Ni$_{10}$PtFe (#12) by MACE-MPA-0 (machine-learned potential) → polycrystalline shear wave velocity 3.035 km s⁻¹, elastic-constant Debye temperature T$_D$ 448.1 K
BiSbSeTe$_2$ (#10), under uniaxial strain of -0.75% in the [010] direction by r2SCAN+D3(BJ) → longest center-to-vertex distance in the Bi coordination polyhedron 3.054 Å, strain averaged over the two transverse directions 0.241 %
BaBO$_3$ (#1) by DFT (r2SCAN) → static k value 8.2
Al$_2$PAs (#156) by DFT (r2SCAN) → lowest zone-centre optic mode frequency (negative when imaginary) 94.39 cm⁻¹, mean κ$_{lat}$ (T = 300 K) 60.63 W/m·K, phonon thermal conductivity perpendicular to the c-axis at 300 K 67.50 W/m·K, lattice thermal conductivity κ$_L$ along c at 300 K 46.90 W/m·K, average κ$_L$ at 300 K (isotopically pure) 60.63 W/m·K
Sc2Se2Te (Immm) by hybrid DFT (HSE06) → calculated band-gap energy 1.43 eV
W2N (P63/mmc), +1.6% biaxial strain in the (0001) plane by DFT (r2SCAN) (remark: without LO-TO splitting) → highest phonon wavenumber at q = 0 (without LO–TO splitting) 556 cm⁻¹
Sn$_2$Rh (#140), (001) in-plane biaxial strain of +1% by DFT (r2SCAN) → mean density of states in a window of roughly ±0.2 eV centred on E$_F$ 0.376 states/eV per atom, energy difference ΔE with respect to the unstrained lattice 2.734 meV/atom, mean in-plane stress σ$_∥$ (positive = tensile) 2.326 GPa
InRh$_2$Y$_2$ (#71) by DFT (PBEsol) → calculated band-gap energy 0.00 eV
BeMg$_3$P$_2$O (#123) by DFT (PBEsol) → formation enthalpy -0.82 eV/atom
MgNi$_2$La (#166) by HSE12s+SOC → calculated band-gap energy 0.00 eV
Zn$_3$Mg$_2$Se$_3$TeS (#8) by DFT (PBEsol) (remark: without LO-TO splitting) → highest phonon wavenumber at q = 0 (without LO–TO splitting) 337 cm⁻¹
chalcopyrite AlCuS$_2$ by SevenNet-0 (machine-learned potential) → formation enthalpy -0.83 eV/atom